Crystal & Space group & System & Theory & Remark & Result \\
\hline
MgCd2SSe2 & Imm2 & - & WC & doubtful & hole effective mass (harmonic mean over directions) 0.290 m₀ \\
TiTaRu2 & Fm-3m & at 12 GPa & revPBE & - & lowest q = 0 optical phonon frequency ν_opt (minus sign if imaginary) 178.3 cm^-1 \\
Mg4PbSiO8 & F-43m & (111) plane strained biaxially by +2% & MACE-MPA-0 (machine-learned potential) & - & volume 11.4 Å^3/atom \\
Si2CN4 & Aea2 & +3.6% biaxial strain in the (001) plane & GFN1-xTB (tight binding) & - & hole effective mass (harmonic mean over directions) 2.114 m₀; E_strained − E_unstrained 36.41 meV atom⁻¹; average in-plane normal stress (+ tensile, − compressive) 10.96 GPa \\
TiPt2Se6 & P-3m1 & - & GGA-PBE & doubtful: it includes the strain energy of another functional's geometry & E_f -0.60 eV atom⁻¹ \\
Hf3Si3N8 & Imm2 & under 16 GPa & GLLB-SC & - & m_e* 0.55 m₀ \\
Ag2AlBC2 & P-6m2 & - & GGA-PBEsol & - & volume 11.9 Å^3/atom \\
Ru6GeSi & P4/mmm & - & RPBE & doubtful: it includes the strain energy of another functional's geometry & E_f 0.15 eV atom⁻¹ \\